Computed values

1. Ga on Mo's site in amorphous Mo2C, mean over sites: DFT (r2SCAN) (remark: not checked against measurements; a learned potential made the glass; only 1 site gave a value; sites were chosen for an easy hop of the host's atom) barrier to jump into a neighbouring Mo vacancy 0.73 eV, activation energy of the vacancy hop relative to that of Mo itself (difference in barriers minus vacancy binding) -0.18 eV